Simulation summary

## diamond(111), with one H on each top C atom, after replacing 13.7 H per nm² by F, removal of one surface atom as CF(g), 0.88 nm² cell
r2SCAN+rVV10 results
remark: not checked against measurements; an upper bound
lowest removal energy found among the sites, with any ligands supplied by the surface: 9.38 eV

## bare TiO₂-terminated tetragonal SrTiO₃(001), etch step *OH + *OH → *O + H2O(g) (H2O forming from OH and a neighbouring OH; once the site has reacted with 2 HCl), 1.21 nm² cell
transition-state theory on r2SCAN+rVV10 results
remark: not checked against measurements; the initial surface may have a lower form; the products lie above the transition state
log10 of the rate constant for crossing the barrier (in s⁻¹) at 25 °C: -0.7
log10 of the rate constant for crossing the barrier (in s⁻¹) at 250 °C: 5.1
log10 of the rate constant for crossing the barrier (in s⁻¹) at 600 °C: 8.2